{"compound": "monoclinic KTl2GaI4", "space_group": "P2/m", "method": "HSE06", "calculated E_g [eV]": 2.54}
{"compound": "monoclinic La2TaS6", "space_group": "P2_1/c", "method": "HSE06", "calculated E_g [eV]": 0.00}
{"compound": "trigonal NaMnCrF6", "space_group": "P321", "method": "HSE06", "calculated E_g [eV]": 4.90}
{"compound": "orthorhombic bismuth(III) arsenate", "space_group": "Cmcm", "method": "HSE06", "calculated E_g [eV]": 4.77}